r2SCAN+U gives Cs2F5V (No. 123) an enthalpy of formation of -3.20 eV atom⁻¹. DFT (r2SCAN) gives AuGaAl (F-43m) a volume of 18.3 Å^3/atom. DFT (r2SCAN) gives Pb2MgTeO6 (Fm-3m) an enthalpy of formation of -1.61 eV atom⁻¹. r2SCAN+rVV10 gives I6Li2Pd (No. 162) a mass density of 5.33 g/cm3, a ΔE vs. competing phases of 138 meV/atom and a crystal binding energy relative to isolated atoms of 2.39 eV atom⁻¹. derived from the RPA on formation and cohesion (on PBEsol's orbitals) gives B2 AuMg a formation energy per magnesium atom in the random phase approximation of -1.19 eV. r2SCANh predicts that AlGeHRa (No. 31) has a net magnetic moment μ of 0.00 μ_B/atom. r2SCAN+rVV10 gives Lu2O5RbSc (No. 187) a mass density of 7.16 g/cm3, a ΔE vs. competing phases of 44 meV/atom and a crystal binding energy relative to isolated atoms of 6.64 eV atom⁻¹. DFT (r2SCAN) predicts that CoSnY (No. 62) has a magnetisation μ_0M of 0.00 T, an unsigned degree of spin polarisation at E_F of 0.0 % and an energy of the lowest non-ferromagnetic order relative to the ferromagnetic state of -55 meV per magnetic atom. DFT (r2SCAN) gives GaPtZn (No. 129) a theoretical energy gap of 0.00 eV. DFT (r2SCAN) predicts that BiO2Tl (No. 11) has an electronic dielectric permittivity ε_el (r2SCAN meta-GGA) of 6.13. DFT (r2SCAN) gives BaKMn4P4 (No. 123) a largest atomic magnetic moment of 3.56 Bohr magnetons, a magnetisation μ_0M of 0.00 T, an unsigned degree of spin polarisation at E_F of 0.0 % and an energy of the lowest non-ferromagnetic order relative to the ferromagnetic state of -400 meV per magnetic atom. DFT (r2SCAN) gives AsNiSc (No. 62) a mass density of 6.52 g/cm3, a ΔE vs. competing phases of -28 meV/atom, a crystal binding energy relative to isolated atoms of 4.94 eV atom⁻¹ and a density of states at the Fermi level of 0.05 per eV per atom. DFT (r2SCAN) predicts that BaO6TeTi (No. 149) has a net magnetic moment μ of 0.00 μ_B/atom. DFT (r2SCAN) predicts that B2 PdZn (Pm-3m) has an enthalpy of formation of -0.58 eV atom⁻¹. DFT-PBE predicts that Fe2Hf5O12 (No. 2) has a volume of 11.9 Å^3/atom. PBEsol+DMFT at 1200 K, paramagnetic gives O4TcY2 (No. 64) (double counting: following, kelvin: 1200) a charge gap of the paramagnetic DMFT solution of 0.0 eV, a maximum persistent local moment μ_loc (one Cartesian component, paramagnetic DMFT) of 2.6 Bohr magnetons and a largest equal-time local moment ⟨m_z²⟩^(1/2) from dynamical mean-field theory (DMFT) of 2.85 Bohr magnetons. DFT (r2SCAN) gives AlMnSi (No. 107) an incompressibility of 189 GPa. PBE force theorem, mean field predicts that CsHgCoF6 (I-4m2) (transition: Néel) has a MFA Néel temperature from force-theorem J_ij of 181 K. DFT-PBE predicts that AgGeMg (No. 129) has a mass density of 5.82 g/cm3, a ΔE vs. competing phases of 62 meV/atom, a crystal binding energy relative to isolated atoms of 2.69 eV atom⁻¹ and a density of states at the Fermi level of 0.31 per eV per atom. DFT (r2SCAN) predicts that TiVRuGa (F-43m) has a net magnetic moment μ of 0.59 μ_B/atom. DFT (r2SCAN) gives CoSnW (No. 216) an enthalpy of formation of 0.39 eV atom⁻¹. r2SCAN+U predicts that Br4I2MnTc (No. 5) has a largest atomic magnetic moment of 4.53 Bohr magnetons, a magnetisation μ_0M of 0.00 T and an energy of the lowest non-ferromagnetic order relative to the ferromagnetic state of -15.2 meV per magnetic atom. HSEsol predicts that Ag2ZnSiS4 (Pc) has a theoretical smallest direct band-gap energy E_g,dir of 3.01 eV, a mass density of 4.47 g/cm3 and a ΔE vs. competing phases of -27 meV/atom. As measured, Ag2ZnSiS4 (Pc) has a band gap of 3.28 eV (monoclinic, direct) and a density of 4.366 g/cm³ (monoclinic, calculated from X-ray cell). DFT (r2SCAN) predicts that LaSiZn (No. 187) has a theoretical energy gap of 0.00 eV.